Simulation summary

Cu2CoSnS4 (CCoTS) (Fmm2), +3% uniaxial deformation along [010], cell otherwise fixed; GGA-PBEsol; maximum local spin moment: 1.861 μ_B; strain energy: 6.134 meV per atom; σ_uniaxial (tensile > 0): 3.830 GPa
MnNiVO4 (Cmcm); r²SCAN; maximum local spin moment: 4.490 μ_B
NaMnNiF6 (C2/c); PBE+U; maximum local spin moment: 3.880 μ_B
K2MnVF8 (P2/c); r²SCAN; maximum local spin moment: 3.830 μ_B
VIn2Ga (P42/mnm); GGA-PBE; maximum local spin moment: 0.800 μ_B
MnTlF5 (Pnma); PBE+U; maximum local spin moment: 4.630 μ_B
CrFeHfSn2 (P21/c); GGA-PBE; maximum local spin moment: 2.640 μ_B
MnZn4S5 (P3m1), [0001], [1-100] shear strain component = +3%; GGA-PBE; maximum local spin moment: 4.198 μ_B; strain energy: 1.343 meV per atom; shear stress: 0.700 GPa